Simulation summary

Measurements on NH4F (P63mc) find a density of 1.015 g/cm³ (solid, 298 K). When ammonium fluoride (P6<sub>3</sub>mc, no. 186) is calculated with optB86b-vdW, the density is 1.00 g/cm³ and the energy above competing phases is -26 meV/atom. Experimentally, AgTaO3 (perovskite type) has a density of 9.244 g/cm³ (X-ray cell volume). We ran r²SCAN on AgTaO3 (R-3c) and found that its density is 9.23 g/cm³ and its cohesive energy is 6.10 eV/atom. When LiCuI2 (I-42d) is calculated with PBEsol, the energy of formation is -0.6 eV per atom. When CsGeAs<sub>3</sub>O<sub>6</sub> (R3m, no. 160) is calculated with G0W0@r²SCAN (with r²SCAN's spin-orbit coupling added), the theoretical least direct gap by G0W0 with spin-orbit coupling is 4.51 eV and the theoretical excess of the least direct gap over the band gap by G0W0 with spin-orbit coupling is 0.31 eV.